First-principles data

Crystal & Case & Method & Remark & Nuclear quadrupole coupling constant C_Q of ²H [MHz] & Asymmetry η_Q of the quadrupole coupling tensor \\
\hline
InGaZnO4 (amorphous, low density, 5.53 g/cm³) & H atom (neighbours In at 1.82 Å (which has 3 O); nearest O at 2.70 and 2.77 Å) at an O vacancy with one H 2.5 Å away (charge -1; as H on metal; the missing O was bonded to 4 In; the metals nearest to the vacant site are In at 1.9 Å, In at 2.0 Å, In at 2.5 Å, In at 2.7 Å and Ga at 3.6 Å) & HSE06 on r²SCAN geometries & such values missed their lab check, which had only other elements; a learned potential made the glass; metals trap two of the electrons, and in HSE06 such forms are almost never as stable as charge +1; includes a lasting rearrangement of the glass & 0.046 & 0.07 \\
amorphous Ga-Zn oxide (Ga:Zn = 2:1) & H atom (neighbours Ga at 1.65 Å (which has 3 O), Zn at 1.84 Å (3 O); nearest O at 2.59 and 2.71 Å) at an O vacancy holding one H (charge +1; as H on metal; the missing O was bonded to 2 Ga and 1 Zn; nearest metals Zn at 1.9 Å, Ga at 2.0 Å, Ga at 2.5 Å, Ga at 3.1 Å and Ga at 3.2 Å) & HSE06 on r²SCAN geometries & such values missed their lab check, which had only other elements; a learned potential made the glass & 0.063 & 0.33 \\
amorphous Ga-Zn-O with Ga:Zn = 1:2 & H atom (neighbours Zn at 1.63 Å (which has 3 O), Zn at 1.69 Å (3 O); nearest O at 2.29 and 2.58 Å) at an O vacancy with one H 3.9 Å away (charge -1; as H on metal; the missing O was bonded to 4 Zn; the metals nearest to the vacant site are Zn at 1.6 Å, Zn at 1.8 Å, Zn at 1.9 Å, Zn at 2.1 Å and Zn at 2.9 Å) & LAK on r²SCAN geometries & such values missed their lab check, which had only other elements; a learned potential made the glass; it may ionize in a larger cell; metals trap two of the electrons, and in HSE06 such forms are almost never as stable as charge +1 & -0.052 & 0.78 \\
amorphous In-Ga-Zn-O (In:Ga:Zn = 2:3:1) & H atom (neighbours Ga at 1.58 Å (which has 3 O), Ga at 2.10 Å (4 O); nearest O at 2.48 and 2.59 Å) at an O vacancy holding one H (charge +1; as H on metal; the missing O was bonded to 2 Ga and 1 Zn; nearest metals Ga at 1.7 Å, Zn at 2.2 Å, Ga at 2.2 Å, Zn at 2.8 Å and Ga at 3.2 Å) & r2SCAN meta-GGA & such values missed their lab check, which had only other elements; a learned potential made the glass; includes a lasting rearrangement of the glass & 0.082 & 0.10 \\
amorphous In-Ga-Zn-O (In:Ga:Zn = 1:4:1) & H atom (neighbours Ga at 1.56 Å (which has 4 O); nearest O at 2.58 and 2.62 Å) at interstitial H (charge -1; as H on metal; nearest metals Ga at 1.6 Å, Zn at 2.7 Å, Ga at 3.1 Å, Ga at 3.2 Å and Zn at 3.3 Å) & HSE06 on r²SCAN geometries & such values missed their lab check, which had only other elements; a learned potential made the glass; usually not the lowest form at this charge & 0.074 & 0.03 \\
amorphous In-Zn-O with In:Zn = 1:3 & H atom (of a hydroxyl; nearest O at 0.972 and 2.09 Å; its O has Zn at 2.00 Å (which has 4 O), Zn at 2.08 Å (4 O), Zn at 2.10 Å (4 O)) at interstitial H (charge -1; as a hydroxyl; nearest metals In at 2.5 Å, Zn at 2.5 Å, Zn at 2.6 Å, Zn at 2.6 Å and Zn at 2.7 Å) & r2SCAN meta-GGA & such values missed their lab check, which had only other elements; a learned potential made the glass; it may ionize in a larger cell; metals trap two of the electrons, and in HSE06 such forms are almost never as stable as charge +1; includes a lasting rearrangement of the glass & 0.273 & 0.05 \\
amorphous In-Zn-O with In:Zn = 2:1 & H atom (neighbours In at 1.78 Å (which has 4 O), In at 2.02 Å (5 O); nearest O at 2.70 and 2.85 Å) at an O vacancy holding one H (charge +1; as H on metal; the missing O was bonded to 3 In; nearest metals In at 2.0 Å, In at 2.3 Å, In at 3.4 Å, In at 3.6 Å and In at 3.8 Å) & r2SCAN meta-GGA & such values missed their lab check, which had only other elements; a learned potential made the glass & 0.057 & 0.34 \\
amorphous In-Zn oxide (In:Zn = 1:1) & H atom (neighbours Zn at 1.61 Å (which has 3 O), Zn at 1.64 Å (3 O); nearest O at 2.50 and 2.71 Å) at interstitial H (charge -1; as H on metal; nearest metals Zn at 1.6 Å, Zn at 1.6 Å, In at 2.9 Å, In at 2.9 Å and In at 3.2 Å) & r2SCAN meta-GGA & such values missed their lab check, which had only other elements; a learned potential made the glass; usually not the lowest form at this charge; includes a lasting rearrangement of the glass & 0.064 & 0.58 \\
amorphous Ga2O3 & H atom (neighbours Ga at 1.62 Å (which has 4 O), Ga at 1.78 Å (3 O); nearest O at 2.40 and 2.46 Å; H at 2.18 Å) at an O vacancy holding two H (charge 0; as two H on metals; the missing O was bonded to 3 Ga; nearest metals Ga at 1.6 Å, Ga at 2.0 Å, Ga at 2.1 Å, Ga at 3.0 Å and Ga at 3.6 Å) & LAK on r²SCAN geometries & such values missed their lab check, which had only other elements; a learned potential made the glass & 0.081 & 0.24 \\
amorphous In-Zn-O with In:Zn = 1:5 & H atom (of a hydroxyl; nearest O at 1.032 and 1.47 Å; its O has Zn at 1.97 Å (which has 4 O), Zn at 2.01 Å (4 O), Zn at 2.02 Å (4 O)) at interstitial H (charge +1; as a hydroxyl; nearest metals Zn at 2.3 Å, Zn at 2.3 Å, Zn at 2.6 Å, Zn at 2.6 Å and Zn at 2.7 Å) & r2SCAN meta-GGA & such values missed their lab check, which had only other elements; a learned potential made the glass & 0.129 & 0.11 \\
amorphous In-Ga-Zn-O (In:Ga:Zn = 2:1:2) & H atom (of a hydroxyl; nearest O at 0.970 and 2.47 Å; its O has In at 2.12 Å (which has 6 O), In at 2.17 Å (5 O)) at interstitial H (charge -1; as a hydroxyl; nearest metals In at 2.6 Å, In at 2.6 Å, Zn at 2.8 Å, In at 2.9 Å and Zn at 3.1 Å) & HSE06 on r²SCAN geometries & such values missed their lab check, which had only other elements; a learned potential made the glass; it may ionize in a larger cell; metals trap two of the electrons, and in HSE06 such forms are almost never as stable as charge +1 & 0.290 & 0.05 \\
amorphous In-Ga-Zn-O (In:Ga:Zn = 2:1:3) & H atom (of a hydroxyl; nearest O at 0.970 and 2.23 Å; its O has Zn at 1.95 Å (which has 4 O), Zn at 2.03 Å (5 O), In at 2.40 Å (5 O)) at interstitial H (charge -1; as a hydroxyl; nearest metals Zn at 2.5 Å, Zn at 2.5 Å, In at 2.7 Å, Ga at 2.7 Å and Zn at 3.2 Å) & LAK on r²SCAN geometries & such values missed their lab check, which had only other elements; a learned potential made the glass; it may ionize in a larger cell; metals trap two of the electrons, and in HSE06 such forms are almost never as stable as charge +1 & 0.286 & 0.06 \\
amorphous Ga-Zn-O with Ga:Zn = 1:5 & H atom (of a hydroxyl; nearest O at 0.994 and 1.78 Å; its O has Zn at 1.98 Å (which has 4 O), Zn at 2.12 Å (4 O), Zn at 2.25 Å (3 O)) at interstitial H (charge -1; as a hydroxyl; nearest metals Zn at 2.5 Å, Zn at 2.5 Å, Zn at 2.8 Å, Zn at 2.9 Å and Ga at 3.0 Å) & LAK on r²SCAN geometries & such values missed their lab check, which had only other elements; a learned potential made the glass; metals trap two of the electrons, and in HSE06 such forms are almost never as stable as charge +1; includes a lasting rearrangement of the glass & 0.211 & 0.02 \\
amorphous In-Zn-O with In:Zn = 1:2 & H atom (neighbours Zn at 1.69 Å (which has 3 O), In at 2.08 Å (5 O), Zn at 2.16 Å (4 O); nearest O at 2.63 and 2.84 Å) at an O vacancy holding one H (charge +1; as H on metal; the missing O was bonded to 2 In and 2 Zn; nearest metals Zn at 2.0 Å, In at 2.1 Å, Zn at 2.1 Å, In at 2.5 Å and Zn at 2.9 Å) & r2SCAN meta-GGA & such values missed their lab check, which had only other elements; a learned potential made the glass & 0.041 & 0.31 \\
amorphous In-Ga-O with In:Ga = 1:5 & H atom (of a hydroxyl; nearest O at 0.999 and 1.70 Å; its O has Ga at 1.87 Å (which has 4 O), In at 2.19 Å (5 O)) at interstitial H (charge +1; as a hydroxyl; nearest metals Ga at 2.4 Å, In at 2.6 Å, Ga at 2.7 Å, Ga at 2.9 Å and Ga at 3.0 Å) & r2SCAN meta-GGA & such values missed their lab check, which had only other elements; a learned potential made the glass & 0.195 & 0.15 \\
amorphous In-Ga-O with In:Ga = 2:1 & H atom (neighbours Ga at 1.57 Å (which has 3 O), In at 2.03 Å (4 O); nearest O at 2.59 and 2.65 Å) at an O vacancy holding one H (charge -1; as H on metal; the missing O was bonded to 1 In and 2 Ga; nearest metals In at 1.7 Å, Ga at 1.9 Å, Ga at 2.4 Å, In at 3.2 Å and Ga at 3.4 Å) & HSE06 on r²SCAN geometries & such values missed their lab check, which had only other elements; a learned potential made the glass; it may ionize in a larger cell; metals trap two of the electrons, and in HSE06 such forms are almost never as stable as charge +1 & 0.091 & 0.09 \\